Computed values

Compound  Functional  Remark  Excess energy of Mo on a substitutional site over the most favorable Mo configuration there [eV]  E(Mo_Rh + V_Rh pair) − E(most stable Mo state there) [eV]  Excess energy of interstitial or interstitialcy Mo over the most favorable Mo state there [eV]
Mo diffusion along the Σ5 (001) twist grain boundary in fcc Rh  RPBE  the same calculation in r2SCAN missed its lab check  0.00  1.22  1.59